Calculated properties

When the point defect Pt(Mg) in MgO (Fm-3m) (charge -1, spin 1/2, about D4h symmetry, nucleus: Mg with 6 O at 1.89 to 2.14 Å, 4.34 Å from the atom with the most spin, mean of 2 alike) is calculated with r2SCAN on HSE06 geometries (remark: the isotropic part lacks core polarization), the isotropic ²⁵Mg hyperfine coupling a is 1.48 MHz and the axial ²⁵Mg hyperfine coupling b (A∥ = a + 2b) is 0.03 MHz.